Simulation summary

According to HSE06 (partly with r²SCAN force constants) + T-matrix and Boltzmann transport, Co_Si in 4H-silicon carbide (space group P63mc) (4H polytype, hexagonal (h) Si site, charge +1, no free-carrier scattering, 1e20 defects/cm³, averaged over directions) (remark: the same calculation in r2SCAN missed its lab check on dopants that give free carriers; the defect's scattering is probably a little low; from a small supercell, whose images affect the defect strongly) has a lattice contribution to thermal conductivity at 300 K including boundary scattering with L_b = 20 nm of 25.8 W m⁻¹ K⁻¹, a lattice contribution to thermal conductivity at 300 K including boundary scattering with L_b = 100 nm of 56.9 W m⁻¹ K⁻¹ and a lattice contribution to thermal conductivity at 300 K including boundary scattering with L_b = 1000 nm of 116 W m⁻¹ K⁻¹.
At the PBEsol (partly with r²SCAN force constants) + T-matrix and Boltzmann transport level, Cu_i in β-gallium(III) oxide (space group C2/m) (charge +1, no free-carrier scattering, 1e20 defects/cm³, averaged over directions) (remark: the same calculation in r2SCAN missed its lab check on dopants that give free carriers; the defect's scattering is probably a little low) shows a phonon thermal conductivity at 300 K including only the defect's force-constant perturbation and not its mass of 14.9 W m⁻¹ K⁻¹.
At the HSE06 (partly with r²SCAN force constants) + T-matrix and Boltzmann transport level, P on O's site in ZnInGaO4 (space group R3m) (ordered model, (3 Ga + 1 Zn)-coordinated O site, charge -1, no free-carrier scattering, 1e20 defects/cm³, averaged over directions) (remark: the same calculation in r2SCAN missed its lab check on dopants that give free carriers; the defect's scattering is probably a little low; the real, disordered material conducts heat much less well) shows a phonon thermal conductivity at 300 K with defect-induced force-constant changes but no mass difference of 16.8 W m⁻¹ K⁻¹.
At the r²SCAN + T-matrix and Boltzmann transport level, Hf on In's site in zinc-blende InP (space group F-43m) (charge +1, no free-carrier scattering, 1e20 defects/cm³) (remark: this method missed its lab check on dopants that give free carriers; the defect's scattering is probably a little low) shows a lattice contribution to thermal conductivity at 300 K including boundary scattering with L_b = 20 nm of 4.27 W m⁻¹ K⁻¹, a lattice contribution to thermal conductivity at 300 K including boundary scattering with L_b = 100 nm of 10.1 W m⁻¹ K⁻¹ and a lattice contribution to thermal conductivity at 300 K including boundary scattering with L_b = 1000 nm of 20.0 W m⁻¹ K⁻¹.
According to r²SCAN + T-matrix and Boltzmann transport, Y_Al in aluminum nitride (neutral, averaged over directions) (remark: this method missed its lab check) has a lattice contribution to the thermal conductivity at 300 K with 1 × 10¹⁷ defects per cm³ of 342 W m⁻¹ K⁻¹, a lattice component of the thermal conductivity at 300 K with 1 × 10¹⁸ defects per cm³ of 327 W m⁻¹ K⁻¹, a lattice thermal conductivity κ_l (300 K, 1e19 defects/cm³) of 261 W m⁻¹ K⁻¹, a lattice thermal conductivity κ_L (300 K, 1e20 defects/cm³) of 134 W m⁻¹ K⁻¹ and a lattice thermal conductivity (LTC) with 1 × 10^21 defects/cm^3 at T = 300 K of 42.0 W m⁻¹ K⁻¹.
At the HSE06 (partly with r²SCAN force constants) + T-matrix and Boltzmann transport level, Zn_C in cubic carbon (space group Fd-3m) (charge +1, 3 unpaired electrons, no free-carrier scattering) (remark: the same calculation in r2SCAN missed its lab check on dopants that give free carriers; leaves out scattering by the defect's spin or reorientation; rough, as it's largely extrapolated to long waves; from a small supercell, whose images affect the defect strongly) shows a lattice thermal conductivity (LTC) with 1 × 10^21 defects/cm^3 at T = 300 K of 184 W m⁻¹ K⁻¹.
At the r²SCAN + T-matrix and Boltzmann transport level, Sc_Si in β-silicon nitride (charge -1, no free-carrier scattering, 1e20 defects/cm³, averaged over directions) (remark: this method missed its lab check on dopants that give free carriers; this method makes the pure crystal's conductivity far too high) shows a phonon thermal conductivity at 300 K with the defect's mass mismatch but unchanged force constants of 176 W m⁻¹ K⁻¹.
According to r²SCAN + T-matrix and Boltzmann transport, In on Ga's site in zinc-blende GaSb (space group F-43m) (neutral) (remark: this method missed its lab check) has a lattice contribution to the thermal conductivity at 300 K with 1 × 10¹⁷ defects per cm³ of 36.2 W m⁻¹ K⁻¹, a lattice component of the thermal conductivity at 300 K with 1 × 10¹⁸ defects per cm³ of 36.0 W m⁻¹ K⁻¹, a lattice thermal conductivity κ_l (300 K, 1e19 defects/cm³) of 34.3 W m⁻¹ K⁻¹, a lattice thermal conductivity κ_L (300 K, 1e20 defects/cm³) of 26.3 W m⁻¹ K⁻¹ and a lattice thermal conductivity (LTC) with 1 × 10^21 defects/cm^3 at T = 300 K of 14.2 W m⁻¹ K⁻¹.
According to PBEsol (partly with r²SCAN force constants) + T-matrix and Boltzmann transport, interstitial Na in zinc-blende GeSi (space group F-43m) (ordered model, charge +1, no free-carrier scattering, 1e20 defects/cm³) (remark: the same calculation in r2SCAN missed its lab check on dopants that give free carriers; the real, disordered material conducts heat much less well) has a phonon thermal conductivity at 300 K including only the defect's force-constant perturbation and not its mass of 76.4 W m⁻¹ K⁻¹.
At the PBEsol (partly with r²SCAN force constants) + T-matrix and Boltzmann transport level, Fe_i in silicon (neutral, 2 unpaired electrons) (remark: the same calculation in r2SCAN missed its lab check; leaves out scattering by the defect's spin or reorientation; from a small supercell, whose images affect the defect strongly) shows a lattice contribution to the thermal conductivity at 300 K with 1 × 10¹⁷ defects per cm³ of 131 W m⁻¹ K⁻¹, a lattice component of the thermal conductivity at 300 K with 1 × 10¹⁸ defects per cm³ of 129 W m⁻¹ K⁻¹, a lattice thermal conductivity κ_l (300 K, 1e19 defects/cm³) of 117 W m⁻¹ K⁻¹, a lattice thermal conductivity κ_L (300 K, 1e20 defects/cm³) of 77.7 W m⁻¹ K⁻¹ and a lattice thermal conductivity (LTC) with 1 × 10^21 defects/cm^3 at T = 300 K of 34.1 W m⁻¹ K⁻¹.
At the PBEsol (partly with r²SCAN force constants) + T-matrix and Boltzmann transport level, interstitial Fe in BN (space group F-43m) (charge +2, no free-carrier scattering, 1e20 defects/cm³) (remark: the same calculation in r2SCAN missed its lab check on dopants that give free carriers; the defect's scattering is probably a little low; from a small supercell, whose images affect the defect strongly; rough, as an atom is too loosely held to be harmonic) shows a lattice contribution to thermal conductivity at 300 K including boundary scattering with L_b = 20 nm of 49.1 W m⁻¹ K⁻¹, a lattice contribution to thermal conductivity at 300 K including boundary scattering with L_b = 100 nm of 97.1 W m⁻¹ K⁻¹ and a lattice contribution to thermal conductivity at 300 K including boundary scattering with L_b = 1000 nm of 133 W m⁻¹ K⁻¹.
At the PBEsol (partly with r²SCAN force constants) + T-matrix and Boltzmann transport level, N_O in rutile stannic oxide (charge -1, no free-carrier scattering, 1e20 defects/cm³, averaged over directions) (remark: the same calculation in r2SCAN missed its lab check on dopants that give free carriers; the defect's scattering is probably a little low) shows a phonon thermal conductivity at 300 K with defect-induced force-constant changes but no mass difference of 36.0 W m⁻¹ K⁻¹.
According to PBEsol (partly with r²SCAN force constants) + T-matrix and Boltzmann transport, C_B in zinc-blende boron arsenide (neutral, 1 unpaired electron) (remark: the same calculation in r2SCAN missed its lab check; leaves out scattering by the defect's spin or reorientation; rough, as its electronic state depends on the k-points; sensitive to a small gap between the defect's levels) has a lattice contribution to the thermal conductivity at 300 K with 1 × 10¹⁷ defects per cm³ of 1250 W m⁻¹ K⁻¹, a lattice component of the thermal conductivity at 300 K with 1 × 10¹⁸ defects per cm³ of 1170 W m⁻¹ K⁻¹, a lattice thermal conductivity κ_l (300 K, 1e19 defects/cm³) of 769 W m⁻¹ K⁻¹, a lattice thermal conductivity κ_L (300 K, 1e20 defects/cm³) of 247 W m⁻¹ K⁻¹ and a lattice thermal conductivity (LTC) with 1 × 10^21 defects/cm^3 at T = 300 K of 82.5 W m⁻¹ K⁻¹.
At the PBEsol (partly with r²SCAN force constants) + T-matrix and Boltzmann transport level, Ta_Hf in monoclinic hafnia (charge +1, no free-carrier scattering, 1e20 defects/cm³, averaged over directions) (remark: the same calculation in r2SCAN missed its lab check on dopants that give free carriers; the defect's scattering is probably a little low; the change in the bonds probably reaches beyond the atoms calculated; the host's anharmonic force constants fit less well than usual) shows a phonon thermal conductivity at 300 K with defect-induced force-constant changes but no mass difference of 12.9 W m⁻¹ K⁻¹.
According to r²SCAN + T-matrix and Boltzmann transport, Ru on B's site in zinc-blende BP (space group F-43m) (charge +1, no free-carrier scattering) (remark: this method missed its lab check on dopants that give free carriers) has a lattice contribution to the thermal conductivity at 300 K with 1 × 10¹⁷ defects per cm³ of 465 W m⁻¹ K⁻¹, a lattice component of the thermal conductivity at 300 K with 1 × 10¹⁸ defects per cm³ of 426 W m⁻¹ K⁻¹, a lattice thermal conductivity κ_l (300 K, 1e19 defects/cm³) of 317 W m⁻¹ K⁻¹, a lattice thermal conductivity κ_L (300 K, 1e20 defects/cm³) of 147 W m⁻¹ K⁻¹ and a lattice thermal conductivity (LTC) with 1 × 10^21 defects/cm^3 at T = 300 K of 44.3 W m⁻¹ K⁻¹.
According to r²SCAN + T-matrix and Boltzmann transport, Cl on P's site in zinc-blende AlP (space group F-43m) (charge +2, no free-carrier scattering, 1e20 defects/cm³) (remark: this method missed its lab check on dopants that give free carriers; the defect's scattering is probably a little low) has a phonon thermal conductivity at 300 K with defect-induced force-constant changes but no mass difference of 52.3 W m⁻¹ K⁻¹.